Within r2SCAN+U+rVV10, Ca₄VO₅ in R-3m is found to have a largest atomic moment of 2.23 μB, a magnetisation of 0.00 T and a lead of parallel spins over the best other order of -88 meV per magnetic atom.
AgBaErS₃ in C2/m was studied in DFT-r2SCAN, where its formation energy equals -1.9 eV per atom.
Within PBEsol+DMFT at 600 K, MnB₂O₄ in I-4 (double counting: following, kelvin: 600) is found to have a magnetic ions' share of the states at the poorer edge of the gap by DMFT, taken as 0 if there is no gap or a wide band sets it of 55 % and a mean lasting moment of the Mn atoms by DMFT of 4.9 μB.
ScZrBe₄ in F-43m was studied in DFT-r2SCAN, where its net magnetic moment equals 0.2 μB per atom.
Within r2SCAN+rVV10, BiTaS₂ in P-3m1 is found to have a density of 8.58 g/cm³, an energy above competing phases of 80 meV/atom, a cohesive energy of 5.13 eV/atom and a states at Fermi level of 0.52 per eV per atom.
Within DFT-r2SCAN, ScBe₂ in Fd-3m is found to have a net magnetic moment of 0.0 μB per atom.
Within DFT-PBE, ZrOsSi in Pnma is found to have a volume of 16 Å³ per atom.
MnSn₃Se₄ in R3 was studied in DFT-r2SCAN, where its volume equals 27 Å³ per atom.